Calculated properties

[rigid-ion Morse (force field)] Sr2ZrTiO6 (I4/m), ε_biax = +1.5% in the (100) plane, all other strains zero: energy relative to the unstrained cell = 6.971 meV/atom, mean in-plane stress, positive in tension = 5.462 GPa
[PET-MAD-S 1.6 (machine-learned potential)] rhombohedral lithium niobate (R3c), biaxially strained by -1.5% in the (0001) plane: energy relative to the unstrained cell = 3.017 meV/atom, mean in-plane stress, positive in tension = -3.251 GPa
[PET-OMAD-S (machine-learned potential)] PtPd3Ni2Si3 (Amm2), under uniaxial strain of -1% in the [001] direction: energy relative to the unstrained cell = 0.660 meV/atom, uniaxial stress, positive in tension = -1.638 GPa
[MACE-MPA-0 (machine-learned potential)] Ba2ZrPbO6 (Fm-3m), biaxially strained by -2% in the (111) plane: energy relative to the unstrained cell = 9.286 meV/atom, mean in-plane stress, positive in tension = -4.767 GPa
[PET-OMat-S (machine-learned potential)] Nb2W2Mo (I4/mmm), ε_biax = +4.5% in the (001) plane, all other strains zero: energy relative to the unstrained cell = 104.4 meV/atom, mean in-plane stress, positive in tension = 20.18 GPa
[PBE+D3(BJ)] Hf3ZrSe5Te3 (Pm), ε_biax = -4.5% in the (001) plane, all other strains zero: energy relative to the unstrained cell = 37.74 meV/atom, mean in-plane stress, positive in tension = -5.522 GPa
[DFT (LDA)] La2SSe2 (P-6m2), biaxially strained by -0.5% in the (10-10) plane: energy relative to the unstrained cell = 0.409 meV/atom, mean in-plane stress, positive in tension = -0.345 GPa
[DFT (PBE)] Zn2SnGeN4 (Pc), under uniaxial strain of -0.75% in the [001] direction: energy relative to the unstrained cell = 0.498 meV/atom, uniaxial stress, positive in tension = -1.543 GPa